Computed values

- KSn2(PO4)3 (space group R-3c, no. 167): r²SCAN conduction-band density-of-states effective mass 0.44 mₑ, electron effective density of states (Nc) at room temperature 7.2e+18 per cm³, energy separation to the next conduction band 0.81 eV, hole effective mass 2.6 mₑ, hole density-of-states effective mass 2.7 mₑ, Nv at room temperature 1.1e+20 per cm³
- cesium tetrafluoroarsenite (space group P2_1, no. 4): r²SCAN conduction-band density-of-states effective mass 4.4 mₑ, electron effective density of states (Nc) at room temperature 2.3e+20 per cm³, energy separation to the next conduction band 0.05 eV, hole effective mass 14 mₑ, hole density-of-states effective mass 22 mₑ, Nv at room temperature 2.5e+21 per cm³
- Li3HSe (space group Pm-3m, no. 221): r²SCAN conduction-band density-of-states effective mass 0.86 mₑ, electron effective density of states (Nc) at room temperature 2e+19 per cm³, energy separation to the next conduction band 0.75 eV, hole effective mass 0.51 mₑ, hole density-of-states effective mass 1.7 mₑ, Nv at room temperature 5.8e+19 per cm³
- Cr(BF4)Cl (space group C2/m, no. 12): r²SCAN+U+rVV10 conduction-band density-of-states effective mass 18 mₑ, electron effective density of states (Nc) at room temperature 1.8e+21 per cm³, energy separation to the next conduction band of the same spin 1.93 eV, hole effective mass 14 mₑ, hole density-of-states effective mass 22 mₑ, Nv at room temperature 2.6e+21 per cm³
- K2ScCrSe4 (space group P2/m, no. 10): r²SCAN+rVV10 conduction-band density-of-states effective mass 1.7 mₑ, electron effective density of states (Nc) at room temperature 5.6e+19 per cm³, energy separation to the next conduction band of the same spin 0.26 eV, hole effective mass 0.71 mₑ, hole density-of-states effective mass 1.1 mₑ, Nv at room temperature 3e+19 per cm³
- K3CeU2Se6 (space group C2/m): r²SCAN+rVV10 conduction-band density-of-states effective mass 0.75 mₑ, electron effective density of states (Nc) at room temperature 1.6e+19 per cm³, energy separation to the next conduction band of the same spin 0.22 eV, energy distance to the bottom of the conduction band of opposite spin 0.39 eV, hole effective mass 3.4 mₑ, hole density-of-states effective mass 6.6 mₑ
- Ca2CoZrO6 (space group P21/c): r²SCAN+U conduction-band density-of-states effective mass 1.2 mₑ, electron effective density of states (Nc) at room temperature 3.4e+19 per cm³, energy separation to the next conduction band of the same spin 0.03 eV, hole effective mass 5.0 mₑ, hole density-of-states effective mass 5.1 mₑ, Nv at room temperature 2.9e+20 per cm³
- Ga3AlP4 (space group P-43m, no. 215): r²SCAN conduction-band density-of-states effective mass 1.3 mₑ, electron effective density of states (Nc) at room temperature 3.7e+19 per cm³, energy separation to the next conduction band 0.00 eV, hole effective mass 0.46 mₑ, hole density-of-states effective mass 1.7 mₑ, Nv at room temperature 5.4e+19 per cm³
- VRhAs (space group Pnma, no. 62): r²SCAN conduction-band density-of-states effective mass 1.5 mₑ, electron effective density of states (Nc) at room temperature 4.8e+19 per cm³, energy separation to the next conduction band of the same spin 0.08 eV, hole effective mass 0.87 mₑ, hole density-of-states effective mass 1.8 mₑ, Nv at room temperature 5.9e+19 per cm³
- YBi3Ti3O12 (space group Pc, no. 7): r²SCAN conduction-band density-of-states effective mass 1.7 mₑ, electron effective density of states (Nc) at room temperature 5.4e+19 per cm³, energy separation to the next conduction band 0.40 eV, hole effective mass 2.7 mₑ, hole density-of-states effective mass 3.3 mₑ, Nv at room temperature 1.5e+20 per cm³
- Cs2RbCuF6 (space group Fm-3m, no. 225): r²SCAN conduction-band density-of-states effective mass 39 mₑ, electron effective density of states (Nc) at room temperature 6e+21 per cm³, energy separation to the next conduction band of the same spin 0.00 eV, hole density-of-states effective mass 40 mₑ, Nv at room temperature 6.4e+21 per cm³, VB1–VB2 splitting in the spin channel of the VBM 0.00 eV
- CaLaFeWO6 (space group P1, no. 1): r²SCAN+U conduction-band density-of-states effective mass 4.8 mₑ, electron effective density of states (Nc) at room temperature 2.6e+20 per cm³, energy separation to the next conduction band of the same spin 0.09 eV, energy distance to the bottom of the conduction band of opposite spin 0.02 eV, hole effective mass 3.2 mₑ, hole density-of-states effective mass 4.0 mₑ
- C7H8N2O3S (space group P-1, no. 2): r²SCAN+rVV10 conduction-band density-of-states effective mass 9.3 mₑ, electron effective density of states (Nc) at room temperature 7.1e+20 per cm³, energy separation to the next conduction band 0.01 eV, hole effective mass 10 mₑ, hole density-of-states effective mass 7.9 mₑ, Nv at room temperature 5.5e+20 per cm³
- (HBr)2(Se2Br2) (space group P1, no. 1): r²SCAN+rVV10 conduction-band density-of-states effective mass 2.9 mₑ, electron effective density of states (Nc) at room temperature 1.2e+20 per cm³, energy separation to the next conduction band 0.83 eV, hole effective mass 1.0 mₑ, hole density-of-states effective mass 2.9 mₑ, Nv at room temperature 1.2e+20 per cm³
- SrCa3Br8 (space group R-3m): r²SCAN+rVV10 conduction-band density-of-states effective mass 1.4 mₑ, electron effective density of states (Nc) at room temperature 4e+19 per cm³, energy separation to the next conduction band 0.00 eV, hole effective mass 1.2 mₑ, hole density-of-states effective mass 1.4 mₑ, Nv at room temperature 4.1e+19 per cm³
- KBiGeTe3 (space group P3m1, no. 156): r²SCAN+rVV10 conduction-band density-of-states effective mass 0.68 mₑ, electron effective density of states (Nc) at room temperature 1.4e+19 per cm³, energy separation to the next conduction band 0.19 eV, hole effective mass 1.1 mₑ, hole density-of-states effective mass 5.8 mₑ, Nv at room temperature 3.5e+20 per cm³